DFT results

Calculations on ZrPtS2Se2 (space group Pm) with r2SCAN+D3(BJ) yield a volume of 21.9 Å3/atom.

With PBEsol, we obtain for BePbSb2 (space group I-42d) (+2% biaxial strain in the (100) plane) (remark: without LO-TO splitting) a maximum zone-center phonon frequency (no LO-TO splitting) of 472 1/cm.

Calculations on Mg4SSe3 (space group Pm-3m) (-0.8% uniaxial strain along [110]) with BLYP yield an E_strained − E_unstrained of 0.473 meV atom⁻¹ and a uniaxial stress (+ tensile, − compressive) of -0.894 GPa.

Calculations on C9Si (space group R3m) with HSE06 yield a calculated lowest direct bandgap of 4.215 eV.

With vdW-DF-C09, we obtain for SrPb2Bi (space group P4/mmm) (+0.8% biaxial strain in the (110) plane) (remark: doubtful: the differences between the cells may be largely numerical noise or rounding) a minimum optical phonon frequency ω_min at the Γ point (imaginary modes negative) of 47.72 1/cm.

With PBEsol, we obtain for MgHfN2 (space group I41/amd) (+2.4% uniaxial strain along [100]) a volume of 11.2 Å3/atom.

Calculations on SnSTe (space group R-3m) with vdW-DF-cx yield a density of electronic states g(E) within roughly 0.2 eV on either side of the Fermi level of 0.314 states/eV per atom.

Calculations on Ag2Al2STe2Se (space group C2) with LDA (remark: doubtful: it includes the strain energy of another functional's geometry) yield a ΔHf of -0.45 eV/atom.

With PBEsol, we obtain for Ti2ZrC (space group C2/m) a ΔHf of -0.50 eV/atom.

With WC, we obtain for Sc2InBN4 (space group Pm) a CBM effective mass of 0.20 m_0.

With r²SCAN, we obtain for Mg5STe4 (space group I-4m2) a static k value of 7.3.

Calculations on Hf2Ti2O (space group P4/mmm) (+2% uniaxial strain along [110]) with PET-OMAD-S (machine-learned potential) yield an E_strained − E_unstrained of 3.468 meV atom⁻¹ and a uniaxial stress (+ tensile, − compressive) of 3.453 GPa.

With PBEsol, we obtain for Zr2Ti3VO2 (space group Imm2) (-3.6% uniaxial strain along [010]) a volume of 13.7 Å3/atom.

With MS2, we obtain for NbMoSeTe3 (space group P3m1) (remark: doubtful: a missing or small moment may come from starting with too little spin, or none) a max. atomic spin moment ms of 0.000 μ_B.

With r²SCAN, we obtain for delta-Ga2O3 a ΔHf of -2.05 eV/atom. Experimentally, Ga2O3 (C2/m) has a formation enthalpy of -1080 kJ/mol (298 K).

Calculations on Al2B2P3Sb (space group R3m) with PBEsol yield a calculated E_gap of 0.50 eV.

With optB88-vdW, we obtain for Sr2LaSbO6 (space group C2/m) a volume of 15.6 Å3/atom.

Calculations on C49 ZrSi2 (at 3 GPa) with MS-PBEl yield a density of electronic states g(E) within roughly 0.2 eV on either side of the Fermi level of 0.216 states/eV per atom.

With PET-MAD-S 1.6 (machine-learned potential), we obtain for Li4Mg3ZnAs4 (space group P-43m) a volume of 18.9 Å3/atom.

With r²SCAN, we obtain for Zn3STe2 (space group Cc) a mass per unit volume of 5.300 g/cm³, a nearest-neighbor distance averaged over all atoms of 2.446 Å, a length of lattice vector a of 7.187 Å, a unit-cell edge length b of 12.45 Å, a lattice constant c of 7.173 Å and an angle β between the conventional lattice vectors a and c of 109.3 deg.

With LDA, we obtain for CaO2 (space group Immm) (-2.25% biaxial strain in the (100) plane) an E_strained − E_unstrained of 7.198 meV atom⁻¹ and an average of the two in-plane principal stresses (tension taken as positive) of -4.454 GPa.

With EAM (force field), we obtain for hcp Au (space group P63/mmc) a minimum optical phonon frequency ω_min at the Γ point (imaginary modes negative) of 52.61 1/cm.

With r²SCAN, we obtain for WZnAl2 (space group Fmmm) a density of electronic states g(E) within roughly 0.4 eV on either side of the Fermi level of 0.079 states/eV per atom.

With r²SCAN, we obtain for NbW3CN3 (space group P-6m2) a room-temperature resistivity of 22.6 μΩ·cm.